Calculated properties

## ScY7O12 [C2/c, monoclinic]
r²SCAN+rVV10 results
density: 4.95 g/cm³
energy above competing phases: 14 meV/atom
cohesive energy: 7.35 eV/atom

## Pt5GeP [P4/mmm, tetragonal], (101) surface plane
r²SCAN results
surface energy: 0.89 J/m²

## Gd4Ni3C5 [C2/m]
r²SCAN results
volume: 15.0 Å³ per atom

## AuPd2La [P4/mmm, tetragonal], (221) surface plane
r²SCAN results
surface energy: 0.87 J/m²

## Mg2NbN3 [Cmc21]
r²SCAN results
shear modulus: 52 GPa
Young's modulus: 137 GPa

## Nb5Pd4P4 [I4/m], (301) surface
r²SCAN results
work function: 4.37 eV

## Ge2AsS2 [C2/m]
r²SCAN+D4 results
net magnetic moment: 0.00 μB per atom

## ordered CdTe0.8Se0.2 [I-4, tetragonal]
a fit to the RPA's screening (on r²SCAN's bands) results
inverse range of the screening: 1.14 Å⁻¹